DFT results

formula & space group & system & functional & remark & E$_{form}$ [eV/atom] \\
\hline
Sn$_{2}$Ge$_{2}$Hf$_{3}$SiO$_{16}$ & Pmm2 & - & DFT (r2SCAN) & - & -2.6 \\
SnNa$_{2}$Se$_{3}$ & P$\bar{1}$ & - & DFT (r2SCAN) & doubtful: it includes the strain energy of another functional's geometry & -0.9 \\
CsRbPdBr3Cl3 & C2 & - & PET-OMAD-S+D3(BJ) (machine-learned potential) & - & -1.3 \\
Hf$_{2}$SrBaO$_{6}$ & I$\bar{4}$2m & - & DFT-PBE & - & -3.4 \\
SnGeSe$_{2}$ & Pmc2$_{1}$ & - & DFT (LDA) & doubtful: it includes the strain energy of another functional's geometry & -0.3 \\
LiSbO$_{3}$ & R$\bar{3}$ & - & DFT (r2SCAN) & - & -1.8 \\
PtAg$_{3}$ & Pm$\bar{3}$m & - & PET-MAD-S 1.6 (machine-learned potential) & - & 0.0 \\
Ga$_{2}$In$_{4}$SeS$_{5}$ & - & isolated sheet & DFT-PBE & - & -0.6 \\
WS2 & Pmn21 & sheet, 1 layer & PBE+D3(BJ) & - & -0.7 \\
NiPdGe$_{2}$ & Pmn2$_{1}$ & - & MACE-MPA-0 (machine-learned potential) & - & -0.3 \\
WVN$_{2}$ & Imm2 & - & SevenNet-0 (machine-learned potential) & - & -0.7 \\
Sb4SeSTe4 & - & sheet & rSCAN & doubtful: it includes the strain energy of another functional's geometry & -0.1 \\
YSc3In2N6 & Pmm2 & - & DFT-PBEsol & - & -1.3 \\
NbTa$_{3}$Al$_{4}$O$_{16}$ & Immm & - & DFT-PBEsol & - & -3.0 \\
AgCsO & I4/mmm & - & DFT-PBE & doubtful: it includes the strain energy of another functional's geometry & -0.8 \\
GaIn$_{5}$Se$_{6}$ & Cm & - & PET-OMAD-S+D3(BJ) (machine-learned potential) & - & -0.4 \\